{"compound": "RaZrO3", "space_group": "Pm-3m", "method": "DD-r²SCANH with spin-orbit coupling", "DD-r²SCANH Eg(min. direct) − Eg(fundamental) [eV]": 0.02}
{"compound": "CuPdSbS3", "space_group": "P2_12_12_1", "method": "DD-r²SCANH with spin-orbit coupling", "DD-r²SCANH Eg(min. direct) − Eg(fundamental) [eV]": 0.02}
{"compound": "BaIn2Te4", "space_group": "Cccm", "method": "DD-r²SCANH with spin-orbit coupling", "DD-r²SCANH Eg(min. direct) − Eg(fundamental) [eV]": 0.31}
{"compound": "CsAsTe2", "space_group": "P21/c", "method": "DD-r²SCANH with spin-orbit coupling", "DD-r²SCANH Eg(min. direct) − Eg(fundamental) [eV]": 0.16}
{"compound": "BaZnAsF", "space_group": "P4/nmm", "method": "DD-r²SCANH with spin-orbit coupling", "DD-r²SCANH Eg(min. direct) − Eg(fundamental) [eV]": 0.00}
{"compound": "CdS2O3·2H2O", "space_group": "P2_1/c", "method": "DD-r²SCANH with spin-orbit coupling", "DD-r²SCANH Eg(min. direct) − Eg(fundamental) [eV]": 0.07}
{"compound": "Mg3MoO6", "space_group": "R-3", "method": "DD-r²SCANH with spin-orbit coupling", "DD-r²SCANH Eg(min. direct) − Eg(fundamental) [eV]": 0.12}
{"compound": "Zn2Sn2SbP3", "space_group": "C2", "method": "DD-r²SCANH with spin-orbit coupling", "DD-r²SCANH Eg(min. direct) − Eg(fundamental) [eV]": 0.00}
{"compound": "Ga4GeSb2Te", "space_group": "I-4", "method": "DD-r²SCANH with spin-orbit coupling", "DD-r²SCANH Eg(min. direct) − Eg(fundamental) [eV]": 0.00}
{"compound": "In5As3Se3", "space_group": "Pmm2", "method": "DD-r²SCANH with spin-orbit coupling", "DD-r²SCANH Eg(min. direct) − Eg(fundamental) [eV]": 0.00}
{"compound": "ε-Ag2V4O11", "space_group": "C2/m", "method": "DD-r²SCANH with spin-orbit coupling", "DD-r²SCANH Eg(min. direct) − Eg(fundamental) [eV]": 0.18}
{"compound": "tetragonal BaTiO3", "space_group": "P4mm", "method": "DD-r²SCANH with spin-orbit coupling", "DD-r²SCANH Eg(min. direct) − Eg(fundamental) [eV]": 0.47}